{"compound": "KRbSn2O3", "space_group": "R-3m", "method": "r²SCAN", "volume per atom [Å^3/atom]": 22}
{"compound": "β-Ag2Te", "space_group": "P21/c", "system": "(001) surface, 11.4 Å film", "method": "PET-OMat-S+D3(BJ) (machine-learned potential)", "surface formation energy [J m⁻²]": 0.7}